Computed values

At the r²SCAN level, Ca2Hg2Te (calcium mercury telluride) (R-3m) shows a signed spin polarisation of the current (majority +, minority −) of 0.0 %, a min. plasma freq. over all directions of 3.08 eV, a free-carrier plasma frequency along the direction where it is highest of 3.15 eV, a ρ0λ of 32.0 10⁻¹⁶ Ω m², a resistivity × electron MFP, best axis of 31.4 10⁻¹⁶ Ω m² and a ρ0λ along the worst transport axis of 33.4 10⁻¹⁶ Ω m².